Computed values

PBEsol gives rhombohedral sodium zinc arsenide Na4ZnAs2 (R-3m) (-2.4% biaxial strain in the (0001) plane) a cell volume per atom of 25 Å³ per atom.
HSE06 predicts that trigonal CMo2 (P-3m1) has a density of states N(E) averaged over approximately EF ± 0.2 eV of 0.385 states/eV per atom and an average Fermi velocity of 7.653 10⁵ m/s.
r2SCAN gives ScRhTe (F-43m) (remark: without LO-TO splitting) an ω_max(Γ) of 226 cm-1.
HISS predicts that Heusler ZrRu2Sn (+0.5% biaxial strain in the (001) plane) has a strain energy of 1.170 meV atom⁻¹ and a mean biaxial stress (tension positive) of 2.284 GPa.
PBEsol gives rhombohedral Cs3AuC4N4 (R3c) an E_f of -0.1 eV per atom.
SevenNet-l3i5 (machine-learned potential) predicts that Cu2ZnGeSe4 (I-4) has a K0 of 59 GPa.
LDA gives tetragonal intermetallic TaPt (P4/mmm) (remark: without LO-TO splitting) an ω_max(Γ) of 173 cm-1.
r2SCAN gives Al3NP2 (Imm2) a cell volume per atom of 16 Å³ per atom.